ScAgTe₂ (scandium silver telluride) [P3m1] | DFT-PBEsol | calculated smallest direct gap: 0.859 eV
Y2Ru3RhB4C2 [C222] | DFT-r2SCAN (remark: doubtful: the average over energy may be far from the value at the Fermi level itself, and can even change the other way) | density of states within about 0.4 eV of the Fermi level: 0.656 states/eV per atom
rhodochrosite (manganese(II) carbonate) [R3̄c], -1% axial strain in the [0001] direction | DFT (LDA) | mean electron mass: 1.54 m_e
Pb3ZnS4 [P4/mmm] | DFT-HSE06 (remark: doubtful: it includes the strain energy of another functional's geometry) | energy of formation: -0.48 eV/atom
Ba4Au2AsP [P2/m] | PET-OMat-S+D3(BJ) (machine-learned potential) | lowest optical phonon at the zone centre (negative if imaginary): 25.58 cm⁻¹
CsKCu2C4 [P4/mmm] | DFT-HSE06 | calculated smallest direct gap: 3.095 eV
ScCr₂AlO₆ (scandium chromium aluminum oxide) [R3] | LDA+U | bulk modulus: 237 GPa
Ti₃HfC₃Si [R3m], -0.5% axial strain in the [0001] direction | DFT (LDA) | density of states within about 0.2 eV of the Fermi level: 0.282 states/eV per atom
Heusler AlFe₂V, (001) biaxial strain, ε = -1% | DFT-r2SCAN (remark: without LO-TO splitting) | top optical phonon: 405 cm-1
BaCaAl₄O₈ (barium calcium aluminum oxide) [Pm], (100) biaxial strain, ε = -2.25% | EV93 | onset of strong absorption (10 per μm): 6.000 eV | reflectance at 589 nm: 8.856 % | refractive index at 589 nm: 1.847 | extinction coefficient at 589 nm: 0.000 | refractive index at 193 nm: 2.227 | extinction coefficient at 193 nm: 0.234
MgPdPtGe₂ (magnesium palladium platinum germanide) [I4̄m2] | DFT-HSE06 | lowest optical phonon at the zone centre (negative if imaginary): 25.73 cm⁻¹
VSnNbS₆ (vanadium tin niobium sulfide) [Cm] | rev-vdW-DF2 | energy of formation: -0.86 eV/atom
InSrB₂O₆ [R3̄] | DFT-PBEsol | calculated band gap: 0.00 eV
C₆H₂Br₂N₂O [P2₁2₁2₁], P = 1 GPa | r2SCAN+D3(BJ) | lowest optical phonon at the zone centre (negative if imaginary): 20.55 cm⁻¹
GaCu₈Ca₄GeAs₆ [I4̄2m] | HSE03 (remark: doubtful) | density of states within about 0.4 eV of the Fermi level: 0.260 states/eV per atom
WCrPd₆ intermetallic [Pmm2] | DFT-r2SCAN | net moment: 0.00 μB/atom
RuNi₅Si₆ (ruthenium nickel silicide) [Pmm2] | PET-OMat-S (machine-learned potential) (remark: doubtful: it relaxed to a cell whose proportions differ from the given one's by over 8%; without LO-TO splitting) | top optical phonon: 413 cm-1
Mo3RuIrPt [Amm2], at 16 GPa | revTPSS | density of states within about 0.4 eV of the Fermi level: 0.745 states/eV per atom
BiLaSrBaO₆ [Cm] | DFT (LDA) | mean electron mass: 0.50 m_e
C9H5N [P-1], -0.75% biaxial strain in the (001) plane | r2SCAN+D3(BJ) | longest distance from H to its first shell of neighbours: 1.085 Å | strain normal to the (001) plane: 0.496 %
SrRuTeO6 [P312] | mTASK | largest spin moment on one atom: 1.621 μB
HfZrInAl intermetallic [P4mm] | r2SCAN+SOC | volume: 20.2 Å³/atom
Rh₂Al₂Sn intermetallic [P3̄m1], using the Rh₂In₂Sn cell parameters | PET-OMAD-S (machine-learned potential) | shear modulus (Hill average): 36.21 GPa | Young's modulus (Hill average): 94.23 GPa | elastic constant C11: 134.9 GPa | elastic constant C12: 57.17 GPa | elastic constant C13: 59.00 GPa | elastic constant C33: 98.48 GPa
CdAgSbS₄ [P1] | r2SCAN50 (remark: doubtful: it includes the strain energy of another functional's geometry) | energy relative to the I-4 order: 106.1 meV/atom